Calculated properties

1. Cr2HfTiN4 [P2/m], +2.4% shear strain between [100] and [010]: PBE net spin moment 0.51 Bohr magnetons per atom